| Crystal | Space group | Functional | Result |
|---|---|---|---|
| Ge7S3Se4 | R3m | PBEsol | elastic constant C33 57.07 GPa; elastic constant C44 46.38 GPa; Poisson's ratio (Hill average) 0.218; longitudinal speed of sound in a polycrystal 4.294 km/s; transverse speed of sound in a polycrystal 2.580 km/s; elastic Debye temperature 309.0 K |
| hexagonal Y₃CoAl₃Sn₂ | P-62m, no. 189 | PBEsol | elastic constant C33 162.6 GPa; elastic constant C44 86.17 GPa; Poisson's ratio (Hill average) 0.213; longitudinal speed of sound in a polycrystal 5.399 km/s; transverse speed of sound in a polycrystal 3.262 km/s; elastic Debye temperature 390.6 K |
| trigonal RbCaSbCl₆ | P312, no. 149 | HISS+SOC | elastic constant C33 12.02 GPa; elastic constant C44 5.71 GPa; Poisson's ratio (Hill average) 0.335; longitudinal speed of sound in a polycrystal 2.830 km/s; transverse speed of sound in a polycrystal 1.411 km/s; elastic Debye temperature 144.9 K |
| tetragonal NbCu₂Zn₃ | P4/mmm, no. 123 | PBEsol | elastic constant C33 167.9 GPa; elastic constant C44 111.0 GPa; Drude plasma energy (mean over directions) 6.389 eV; Drude plasma energy (in the basal plane) 6.788 eV; Drude plasma energy (along c) 5.505 eV; resistivity times mean free path, ρλ (mean over directions) 9.210 10⁻¹⁶ Ω m² |
| tetragonal Cu₃Sc₃SiSe₈ | P-4, no. 81 | PBEsol | elastic constant C33 62.82 GPa; elastic constant C44 3.24 GPa; Poisson's ratio (Hill average) 0.452; longitudinal speed of sound in a polycrystal 3.547 km/s |
| trigonal In₃TeIS | P3m1, no. 156 | PBEsol | elastic constant C33 40.00 GPa; elastic constant C44 12.52 GPa; Drude plasma energy (mean over directions) 2.341 eV; Drude plasma energy (in the basal plane) 2.369 eV; Drude plasma energy (along c) 2.282 eV; resistivity times mean free path, ρλ (mean over directions) 45.15 10⁻¹⁶ Ω m² |
| tetragonal Mg₂SiSe₄ | I-42m, no. 121 | PBEsol | elastic constant C33 31.42 GPa; elastic constant C44 18.15 GPa; Poisson's ratio (Hill average) 0.328; longitudinal speed of sound in a polycrystal 3.544 km/s; transverse speed of sound in a polycrystal 1.794 km/s; elastic Debye temperature 200.9 K |
| ReMoS3Te | P3m1 | HSE06+D3(BJ) | elastic constant C33 89.22 GPa; elastic constant C44 26.72 GPa; Poisson's ratio (Hill average) 0.224 |